Simulation summary

Calculations on aluminium phosphate (AlPO4) (#82) with r²SCAN+rVV10 yield a shear modulus of elasticity of 23 GPa and a Young's modulus (Y) of 51 GPa. When AlPO4 (α-quartz type, P3121) is measured, the shear modulus is 33.02 GPa (298 K, Hill average from single-crystal constants, ultrasonic pulse).
Calculations on Cu1 Ho2 S1 (#63) with r2SCAN meta-GGA yield a shear modulus of elasticity of 42 GPa and a Young's modulus (Y) of 109 GPa.
With r²SCAN+rVV10, we obtain for Cl2 Te1 Tl4 (#122) a shear modulus of elasticity of 10 GPa and a Young's modulus (Y) of 26 GPa.
Calculations on C1 Te1 Y2 (#166) with r2SCAN meta-GGA yield a shear modulus of elasticity of 60 GPa and a Young's modulus (Y) of 148 GPa.
With r²SCAN+rVV10, we obtain for Hg1 Pb3 (#123) a shear modulus of elasticity of 8 GPa and a Young's modulus (Y) of 23 GPa.
Calculations on O8 Tl2 V3 (#100) with r²SCAN+U yield a shear modulus of elasticity of 17 GPa and a Young's modulus (Y) of 46 GPa.
Calculations on Ca2 O8 Zr3 (#12) with r2SCAN meta-GGA yield a shear modulus of elasticity of 52 GPa and a Young's modulus (Y) of 136 GPa.
Calculations on Ca7 Ir16 Nb1 O48 (#12) with r2SCAN meta-GGA yield a shear modulus of elasticity of 50 GPa and a Young's modulus (Y) of 132 GPa.
Calculations on gold tribromide (AuBr3) (#14) with r²SCAN+rVV10 yield a shear modulus of elasticity of 6 GPa and a Young's modulus (Y) of 16 GPa.
Calculations on chalcopyrite LiInS2 (I-42d) with r2SCAN meta-GGA yield a shear modulus of elasticity of 18 GPa and a Young's modulus (Y) of 47 GPa.
With r2SCAN meta-GGA, we obtain for N1 Ti4 (#12) a shear modulus of elasticity of 91 GPa and a Young's modulus (Y) of 228 GPa.
With r2SCAN meta-GGA, we obtain for BaLaZnRuO6 (P1) a shear modulus of elasticity of 59 GPa and a Young's modulus (Y) of 156 GPa.
Calculations on Ni3 Zn1 (#139) with r2SCAN meta-GGA yield a shear modulus of elasticity of 80 GPa and a Young's modulus (Y) of 211 GPa.
Calculations on Hf1 O4 V1 (#13) with r²SCAN+U yield a shear modulus of elasticity of 104 GPa and a Young's modulus (Y) of 273 GPa.
With r2SCAN meta-GGA, we obtain for Ag24 In1 Sn7 (#44) a shear modulus of elasticity of 27 GPa and a Young's modulus (Y) of 75 GPa.
Calculations on As1 Si1 Te2 Ti2 (#115) with r2SCAN meta-GGA yield a shear modulus of elasticity of 28 GPa and a Young's modulus (Y) of 68 GPa.